Simulation summary

Within r²SCAN shifted to the HSE06 gap, Li3AlH6 (trilithium hexahydroaluminate) in P21/c is found to have a direct-transition absorption onset at α = 1 × 10⁴ cm⁻¹ of 5.33 eV, a theoretical offset of the absorption onset above the band gap of 0.89 eV, a direct-transition absorption onset at α = 10 × 10⁴ cm⁻¹ of 5.78 eV, an α_dir(589 nm) of 0.00 per μm and an ideal solar conversion efficiency of a 0.5 micron thick PV cell without phonon-assisted absorption of 0.0 %.

Within r²SCAN+rVV10 shifted to the HSE06 gap, C15H17IO3 in P-1 is found to have a direct-transition absorption onset at α = 1 × 10⁴ cm⁻¹ of 4.19 eV, a theoretical offset of the absorption onset above the band gap of 0.03 eV, a direct-transition absorption onset at α = 10 × 10⁴ cm⁻¹ of 4.40 eV, an α_dir(589 nm) of 0.00 per μm and an ideal solar conversion efficiency of a 0.5 micron thick PV cell without phonon-assisted absorption of 0.0 %.

Within r²SCAN shifted to the HSE06 gap, Pb3PoO4Br2 in Amm2 is found to have a direct-transition absorption onset at α = 1 × 10⁴ cm⁻¹ of 3.07 eV, a theoretical offset of the absorption onset above the band gap of 0.51 eV, a direct-transition absorption onset at α = 10 × 10⁴ cm⁻¹ of 4.04 eV, an α_dir(589 nm) of 0.00 per μm and an ideal solar conversion efficiency of a 0.5 micron thick PV cell without phonon-assisted absorption of 3.2 %.

Within r²SCAN shifted to the HSE06 gap, Na2Li3AuO4 in C2/m is found to have a direct-transition absorption onset at α = 1 × 10⁴ cm⁻¹ of 4.14 eV, a theoretical offset of the absorption onset above the band gap of 0.37 eV, a direct-transition absorption onset at α = 10 × 10⁴ cm⁻¹ of 4.70 eV, an α_dir(589 nm) of 0.00 per μm and an ideal solar conversion efficiency of a 0.5 micron thick PV cell without phonon-assisted absorption of 0.0 %.

Within r²SCAN+U shifted to the HSE06 gap, FrFeCr2O8 in P-3 is found to have a direct-transition absorption onset at α = 1 × 10⁴ cm⁻¹ of 3.47 eV, a theoretical offset of the absorption onset above the band gap of 0.22 eV, a direct-transition absorption onset at α = 10 × 10⁴ cm⁻¹ of 3.68 eV, an α_dir(589 nm) of 0.00 per μm and an ideal solar conversion efficiency of a 0.5 micron thick PV cell without phonon-assisted absorption of 1.6 %.

Cd2ScNbO6 in P21/c was studied in r²SCAN shifted to the HSE06 gap, where its direct-transition absorption onset at α = 1 × 10⁴ cm⁻¹ equals 4.57 eV, its theoretical offset of the absorption onset above the band gap equals 0.31 eV, its direct-transition absorption onset at α = 10 × 10⁴ cm⁻¹ equals 4.77 eV, its α_dir(589 nm) equals 0.00 per μm and its ideal solar conversion efficiency of a 0.5 micron thick PV cell without phonon-assisted absorption equals 0.0 %.

Within r²SCAN+rVV10 shifted to the HSE06 gap, Ba3SnCl8 in I4/mmm is found to have a direct-transition absorption onset at α = 1 × 10⁴ cm⁻¹ of 5.04 eV, a theoretical offset of the absorption onset above the band gap of 0.28 eV, a direct-transition absorption onset at α = 10 × 10⁴ cm⁻¹ of 5.05 eV, an α_dir(589 nm) of 0.00 per μm and an ideal solar conversion efficiency of a 0.5 micron thick PV cell without phonon-assisted absorption of 0.0 %.

Within r²SCAN shifted to the HSE06 gap, MgInGaF6 in P312 is found to have a direct-transition absorption onset at α = 1 × 10⁴ cm⁻¹ of 5.06 eV, a theoretical offset of the absorption onset above the band gap of 0.22 eV, a direct-transition absorption onset at α = 10 × 10⁴ cm⁻¹ of 5.09 eV, an α_dir(589 nm) of 0.00 per μm and an ideal solar conversion efficiency of a 0.5 micron thick PV cell without phonon-assisted absorption of 0.0 %.

CaInMoF6 in P-31c was studied in r²SCAN+U shifted to the HSE06 gap, where its direct-transition absorption onset at α = 1 × 10⁴ cm⁻¹ equals 4.12 eV, its theoretical offset of the absorption onset above the band gap equals 0.13 eV, its direct-transition absorption onset at α = 10 × 10⁴ cm⁻¹ equals 4.70 eV, its α_dir(589 nm) equals 0.00 per μm and its ideal solar conversion efficiency of a 0.5 micron thick PV cell without phonon-assisted absorption equals 0.0 %.

MnF4 (manganese(IV) fluoride) in P21/c was studied in r²SCAN+U+rVV10 shifted to the HSE06 gap, where its direct-transition absorption onset at α = 1 × 10⁴ cm⁻¹ equals 4.52 eV, its theoretical offset of the absorption onset above the band gap equals 0.05 eV, its direct-transition absorption onset at α = 10 × 10⁴ cm⁻¹ equals 5.35 eV, its α_dir(589 nm) equals 0.00 per μm and its ideal solar conversion efficiency of a 0.5 micron thick PV cell without phonon-assisted absorption equals 0.0 %.

Within r²SCAN shifted to the HSE06 gap, La2SiO4(CN2) in P-1 is found to have a direct-transition absorption onset at α = 1 × 10⁴ cm⁻¹ of 5.22 eV, a theoretical offset of the absorption onset above the band gap of 0.02 eV, a direct-transition absorption onset at α = 10 × 10⁴ cm⁻¹ of 5.43 eV, an α_dir(589 nm) of 0.00 per μm and an ideal solar conversion efficiency of a 0.5 micron thick PV cell without phonon-assisted absorption of 0.0 %.

Rb2ZnGeSe4 in I-42m was studied in r²SCAN+rVV10 shifted to the HSE06 gap, where its direct-transition absorption onset at α = 1 × 10⁴ cm⁻¹ equals 3.28 eV, its theoretical offset of the absorption onset above the band gap equals 0.62 eV, its direct-transition absorption onset at α = 10 × 10⁴ cm⁻¹ equals 3.46 eV, its α_dir(589 nm) equals 0.00 per μm and its ideal solar conversion efficiency of a 0.5 micron thick PV cell without phonon-assisted absorption equals 1.9 %.

RaSbO2I in Cmcm was studied in r²SCAN+rVV10 shifted to the HSE06 gap, where its direct-transition absorption onset at α = 1 × 10⁴ cm⁻¹ equals 4.15 eV, its theoretical offset of the absorption onset above the band gap equals 0.73 eV, its direct-transition absorption onset at α = 10 × 10⁴ cm⁻¹ equals 4.82 eV, its α_dir(589 nm) equals 0.00 per μm and its ideal solar conversion efficiency of a 0.5 micron thick PV cell without phonon-assisted absorption equals 0.2 %.

C8H13NO3S in P21 was studied in r²SCAN+rVV10 shifted to the HSE06 gap, where its direct-transition absorption onset at α = 1 × 10⁴ cm⁻¹ equals 6.85 eV, its theoretical offset of the absorption onset above the band gap equals 0.32 eV, its direct-transition absorption onset at α = 10 × 10⁴ cm⁻¹ equals 8.45 eV, its α_dir(589 nm) equals 0.00 per μm and its ideal solar conversion efficiency of a 0.5 micron thick PV cell without phonon-assisted absorption equals 0.0 %.

Within r²SCAN+rVV10 shifted to the HSE06 gap, ZnS2O6F2 in P-3 is found to have a direct-transition absorption onset at α = 1 × 10⁴ cm⁻¹ of 8.53 eV, a theoretical offset of the absorption onset above the band gap of 1.16 eV, a direct-transition absorption onset at α = 10 × 10⁴ cm⁻¹ of 9.15 eV, an α_dir(589 nm) of 0.00 per μm and an ideal solar conversion efficiency of a 0.5 micron thick PV cell without phonon-assisted absorption of 0.0 %.

TbHoCl6 in C2 was studied in r²SCAN+rVV10 shifted to the HSE06 gap (remark: 4f levels left out), where its direct-transition absorption onset at α = 1 × 10⁴ cm⁻¹ equals 6.31 eV, its theoretical offset of the absorption onset above the band gap equals 0.36 eV, its direct-transition absorption onset at α = 10 × 10⁴ cm⁻¹ equals 6.51 eV, its α_dir(589 nm) equals 0.00 per μm and its ideal solar conversion efficiency of a 0.5 micron thick PV cell without phonon-assisted absorption equals 0.0 %.

CdNiCl4 in C2/m was studied in r²SCAN+U+rVV10 shifted to the HSE06 gap, where its direct-transition absorption onset at α = 1 × 10⁴ cm⁻¹ equals 4.58 eV, its theoretical offset of the absorption onset above the band gap equals 0.17 eV, its direct-transition absorption onset at α = 10 × 10⁴ cm⁻¹ equals 4.93 eV, its α_dir(589 nm) equals 0.00 per μm and its ideal solar conversion efficiency of a 0.5 micron thick PV cell without phonon-assisted absorption equals 0.0 %.

KSrCeCl6 in P-31c was studied in r²SCAN+U shifted to the HSE06 gap, where its direct-transition absorption onset at α = 1 × 10⁴ cm⁻¹ equals 6.35 eV, its theoretical offset of the absorption onset above the band gap equals 1.48 eV, its direct-transition absorption onset at α = 10 × 10⁴ cm⁻¹ equals 7.96 eV, its α_dir(589 nm) equals 0.00 per μm and its ideal solar conversion efficiency of a 0.5 micron thick PV cell without phonon-assisted absorption equals 0.0 %.

Rb3Pa2UN6 in C2/m was studied in r²SCAN shifted to the HSE06 gap, where its direct-transition absorption onset at α = 1 × 10⁴ cm⁻¹ equals 2.99 eV, its theoretical offset of the absorption onset above the band gap equals 0.22 eV, its direct-transition absorption onset at α = 10 × 10⁴ cm⁻¹ equals 4.54 eV, its α_dir(589 nm) equals 0.00 per μm and its ideal solar conversion efficiency of a 0.5 micron thick PV cell without phonon-assisted absorption equals 3.9 %.

Within r²SCAN+rVV10 shifted to the HSE06 gap, C12H16CoN2O8 in Imm2 is found to have a direct-transition absorption onset at α = 1 × 10⁴ cm⁻¹ of 3.51 eV, a theoretical offset of the absorption onset above the band gap of 0.02 eV, a direct-transition absorption onset at α = 10 × 10⁴ cm⁻¹ of 3.52 eV, an α_dir(589 nm) of 0.00 per μm and an ideal solar conversion efficiency of a 0.5 micron thick PV cell without phonon-assisted absorption of 0.8 %.

Within r²SCAN shifted to the HSE06 gap + spin-orbit coupling, YIrH6 in R-3m is found to have a direct-transition absorption onset at α = 1 × 10⁴ cm⁻¹ of 3.47 eV, a theoretical offset of the absorption onset above the band gap of 0.87 eV, a direct-transition absorption onset at α = 10 × 10⁴ cm⁻¹ of 3.80 eV, an α_dir(589 nm) of 0.00 per μm and an ideal solar conversion efficiency of a 0.5 micron thick PV cell without phonon-assisted absorption of 1.0 %.

Within r²SCAN+rVV10 shifted to the HSE06 gap, C16H17NO6 in P-1 is found to have a direct-transition absorption onset at α = 1 × 10⁴ cm⁻¹ of 3.03 eV, a theoretical offset of the absorption onset above the band gap of 0.06 eV, a direct-transition absorption onset at α = 10 × 10⁴ cm⁻¹ of 4.22 eV, an α_dir(589 nm) of 0.00 per μm and an ideal solar conversion efficiency of a 0.5 micron thick PV cell without phonon-assisted absorption of 2.2 %.

Within r²SCAN shifted to the HSE06 gap, Ag2AsOF5 in Imm2 is found to have a direct-transition absorption onset at α = 1 × 10⁴ cm⁻¹ of 3.65 eV, a theoretical offset of the absorption onset above the band gap of 0.37 eV, a direct-transition absorption onset at α = 10 × 10⁴ cm⁻¹ of 7.15 eV, an α_dir(589 nm) of 0.00 per μm and an ideal solar conversion efficiency of a 0.5 micron thick PV cell without phonon-assisted absorption of 1.0 %.

Li7SbO6 in P1 was studied in r²SCAN shifted to the HSE06 gap, where its direct-transition absorption onset at α = 1 × 10⁴ cm⁻¹ equals 5.83 eV, its theoretical offset of the absorption onset above the band gap equals 0.20 eV, its direct-transition absorption onset at α = 10 × 10⁴ cm⁻¹ equals 6.32 eV, its α_dir(589 nm) equals 0.00 per μm and its ideal solar conversion efficiency of a 0.5 micron thick PV cell without phonon-assisted absorption equals 0.0 %.